{"formula": "Pt2Cu5Ni", "sg": "I4/mmm, #139", "case": "(100) biaxial strain, ε = -1%", "xc": "r²SCAN", "lattice constant c [Å]": 7.292, "density [g/cm³]": 12.99, "mean distance to the nearest neighbour [Å]": 2.566, "shortest distance from Cu to its first shell of neighbours [Å]": 2.566, "longest distance from Cu to its first shell of neighbours [Å]": 2.618, "strain normal to the (100) plane [%]": 1.028}
{"formula": "hexagonal Gd2O3", "case": "(10-10) biaxial strain, ε = -2.4%", "xc": "GGA-PBEsol", "lattice constant c [Å]": 5.694, "density [g/cm³]": 8.844, "mean distance to the nearest neighbour [Å]": 2.283, "shortest distance from O to its first shell of neighbours [Å]": 2.230, "longest distance from O to its first shell of neighbours [Å]": 2.698, "strain normal to the (10-10) plane [%]": 3.212, "experimental value": "unstrained Gd2O3 (Ia-3): density = 7.61 g/cm³"}
{"formula": "SO2Cl2", "sg": "Fdd2", "case": "at 4 GPa", "xc": "r2SCAN+D3(BJ)", "remark": "doubtful", "lattice constant c [Å]": 5.566}
{"formula": "SrSb2SnO6", "sg": "R3, #146", "xc": "GGA-PBEsol", "remark": "doubtful", "lattice constant c [Å]": 16.24}